At the scalar-relativistic PBE0 level, the Ar + As system (two neutral atoms in free space) (state: lowest found, energy reference: free atoms) (remark: not checked against measurements) shows an interaction energy (3 Å apart) of 0.211 eV, an interaction energy (3.25 Å apart) of 0.090 eV and an interaction energy (3.5 Å apart) of 0.035 eV.